ligand-exchange intermediate for TaI₅(g) + Al(CH₃)₂Cl(g) → TaClI₄(g) + Al(CH₃)₂I(g), singlet, with both the old and the new bonds / r²SCAN-D4//ωB97X-D3(BJ) (remark: not checked against measurements) / H_rel (298 K, separated reactants as zero): -74.9 kJ/mol
post-reaction complex of the abstraction IrF₆ + H → IrF₅ + HF in the gas phase, triplet / PW6B95-D3(BJ)//ωB97X-D3(BJ) (remark: not checked against measurements; strong spin-orbit coupling is left out) / H_rel (298 K, separated reactants as zero): -330.4 kJ/mol
post-reaction complex for the gas-phase ligand metathesis IrF₆ + AlH₃ → IrHF₅ + AlH₂F, quartet / r²SCAN-D4//ωB97X-D3(BJ) (remark: not checked against measurements; a structure keeps a stray imaginary mode; strong spin-orbit coupling is left out) / H_rel (298 K, separated reactants as zero): -435.8 kJ/mol
the reactant complex of the gas-phase reaction MoOCl4 + B(OH)(OSiH3)2 → MoO(OB(OSiH3)2)Cl3 + HCl, singlet; second reactant: a molecular model of boron's hydroxyl; surface modeled: silica / PBE0-D3(BJ)//ωB97X-D3(BJ) (remark: not checked against measurements) / H_rel (298 K, separated reactants as zero): -43.5 kJ/mol
product complex of the gas-phase reaction HfCpCl3 + Si(OCH3)(OSiH3)3 → Hf(OSi(OSiH3)3)Cl3 + cyclo[CH(CH3)CHCHCHCH], singlet; second reactant: a molecular model of a methoxy group; surface modeled: silica / r²SCAN-D4//ωB97X-D3(BJ) (remark: not checked against measurements) / H_rel (298 K, separated reactants as zero): -83.4 kJ/mol
reactant complex of the gas-phase reaction HfCpCl3 + SiH3OSiOSiH3 → Hf(SiCl(OSiH3)2)CpCl2, singlet; second reactant: a molecular model of a twofold Si, which is a silylene; surface modeled: silica / PBE0-D3(BJ)//ωB97X-D3(BJ) (remark: not checked against measurements) / H_rel (298 K, separated reactants as zero): -53.9 kJ/mol
reactant complex (RC) of the silylation MoCl₄(g) + SiH₂Cl₂(g) → Mo(SiHCl₂)Cl₃(g) + HCl(g), triplet / PW6B95-D3(BJ)//ωB97X-D3(BJ) (remark: not checked against measurements) / H_rel (298 K, separated reactants as zero): -17.1 kJ/mol
reactant complex (RC) for HN(CH₃)₂ + Si(O)(OSiH₃)₃ → CH₃NHCH₂ + Si(OH)(OSiH₃)₃ in the gas phase, doublet; second reactant: a molecular model of a non-bridging oxygen, which is an Si-O radical; surface modeled: silica / PBE0-D3(BJ)//ωB97X-D3(BJ) (remark: not checked against measurements) / H_rel (298 K, separated reactants as zero): -82.5 kJ/mol
the reactant complex of the gas-phase abstraction Al(CH3CH(CH3)O)(CH3)2 + OH → Al(CH3C(CH3)O)(CH3)2 + H2O, doublet / PW6B95-D3(BJ)//ωB97X-D3(BJ) (remark: not checked against measurements) / H_rel (298 K, separated reactants as zero): -217.3 kJ/mol
product complex that precedes separation into Si(OH)(CH₃)₃ and SiCl(OSiH₃)₃ in the vapor-phase SiCl(CH₃)₃ + Si(OH)(OSiH₃)₃ reaction, singlet; second reactant: a molecular model of a lone silanol; surface modeled: silica / r²SCAN-D4//ωB97X-D3(BJ) (remark: not checked against measurements) / H_rel (298 K, separated reactants as zero): -1.5 kJ/mol
reactant complex of the gas-phase reaction HfCp2Cl2 + B(OH)(OSiH3)2 → Hf(OB(OSiH3)2)CpCl2 + CpH, singlet; second reactant: a molecular model of boron's hydroxyl; surface modeled: silica / r²SCAN-D4//ωB97X-D3(BJ) (remark: not checked against measurements) / H_rel (298 K, separated reactants as zero): -29.4 kJ/mol
pre-reaction complex in the gas-phase reaction of MoOF₄ with cyclo[NHSiH₂NHSiH₂] to give MoO(NHSiH₂NHSiH₂F)F₃, singlet; second reactant: a molecular model of a silazane ring of two Si; surface modeled: silicon nitride / PW6B95-D3(BJ)//ωB97X-D3(BJ) (remark: not checked against measurements; a structure keeps a stray imaginary mode) / H_rel (298 K, separated reactants as zero): -77.7 kJ/mol
reactant adduct in the vapor-phase protolysis step MoCl₄ + HCOOH → Mo(HCOO)Cl₃ + HCl, triplet / ωB97M-V//ωB97X-D3(BJ) (remark: not checked against measurements) / H_rel (298 K, separated reactants as zero): -69.4 kJ/mol
post-reaction complex for the gas-phase ligand metathesis MoCl₅ + Al(CH₃)₃ → Mo(CH₃)Cl₄ + Al(CH₃)₂Cl, doublet / PBE0-D3(BJ)//ωB97X-D3(BJ) (remark: not checked against measurements) / H_rel (298 K, separated reactants as zero): -162.9 kJ/mol
post-reaction complex for the gas-phase ligand metathesis SiHCl₃ + Al(CH₃)₃ → SiHCl₂CH₃ + Al(CH₃)₂Cl, singlet / PBE0-D3(BJ)//ωB97X-D3(BJ) (remark: not checked against measurements) / H_rel (298 K, separated reactants as zero): -132.0 kJ/mol
the product complex of the gas-phase protolysis Rh(cod)Cp + HI → Rh(cod)I + CpH, singlet; cod: 1,5-cyclooctadiene / ωB97M-V//ωB97X-D3(BJ) (remark: not checked against measurements) / H_rel (298 K, separated reactants as zero): -35.0 kJ/mol
reactant complex of the gas-phase reaction Al(CH3CH(CH3)O)(CH3)2 + cyclo[NHSiH2NHSiH2] → Al(NHSiH2NHSiH2CH3)(CH3CH(CH3)O)(CH3), singlet; second reactant: a molecular model of a silazane ring of two Si; surface modeled: silicon nitride / r²SCAN-D4//ωB97X-D3(BJ) (remark: not checked against measurements; a structure keeps a stray imaginary mode) / H_rel (298 K, separated reactants as zero): -93.2 kJ/mol
an intermediate of the gas-phase ligand exchange Ru(Me-amd)2(CO)2 + Al(CH3)3 → Ru(Me-amd)(CH3)(CO)2 + Al(Me-amd)(CH3)2, singlet, with both the old and the new bonds; Me-amd: N,N'-dimethylacetamidinate / r²SCAN-D4//ωB97X-D3(BJ) (remark: not checked against measurements) / H_rel (298 K, separated reactants as zero): -82.2 kJ/mol
WCl₅···Si(OH)(CH₃)(OSiH₃)₂ reactant complex leading to W(OSi(CH₃)(OSiH₃)₂)Cl₄ and HCl in the gas phase, doublet; second reactant: a molecular model of a silanol beside a methyl; surface modeled: a low-k organosilicate / ωB97M-V//ωB97X-D3(BJ) (remark: not checked against measurements; strong spin-orbit coupling is left out) / H_rel (298 K, separated reactants as zero): -88.2 kJ/mol
an intermediate of the gas-phase ligand exchange WOF4 + AlH(CH3)2 → WH(O)F3 + Al(CH3)2F, singlet, with both the old and the new bonds / r²SCAN-D4//ωB97X-D3(BJ) (ωB97X-V for some structures) (remark: not checked against measurements) / H_rel (298 K, separated reactants as zero): -139.1 kJ/mol
product complex of the gas-phase reaction HfCpCl3 + Si(NH2)4 → Hf(NH2)CpCl2 + SiCl(NH2)3, singlet; second reactant: a molecular model of an amino group; surface modeled: silicon nitride / PBE0-D3(BJ)//ωB97X-D3(BJ) (remark: not checked against measurements) / H_rel (298 K, separated reactants as zero): -95.2 kJ/mol
gas-phase reactant complex for MoO₂Br₂ + Si(OH)(CH₃)(OSiH₃)₂ → MoO(OSi(CH₃)(OSiH₃)₂)(OH)Br₂, singlet; second reactant: a molecular model of a silanol beside a methyl; surface modeled: a low-k organosilicate / r²SCAN-D4//ωB97X-D3(BJ) (remark: not checked against measurements) / H_rel (298 K, separated reactants as zero): -38.7 kJ/mol
reactant complex of the gas-phase reaction MoH2Cp2 + Si(OH)(OSiH3)3 → MoHCp2(OH) + SiH(OSiH3)3, singlet; second reactant: a molecular model of a lone silanol; surface modeled: silica / PBE0-D3(BJ)//ωB97X-D3(BJ) (remark: not checked against measurements) / H_rel (298 K, separated reactants as zero): -50.9 kJ/mol
reactant complex of the gas-phase reaction Hf(CH3O)(MeCp)2(CH3) + C6H5OH → Hf(OC6H5)(MeCp)2(CH3) + CH3OH, singlet; second reactant: a molecular model of a phenolic hydroxyl; surface modeled: an oxidised carbon mask, or a resist / r²SCAN-D4//ωB97X-D3(BJ) (remark: not checked against measurements) / H_rel (298 K, separated reactants as zero): -40.0 kJ/mol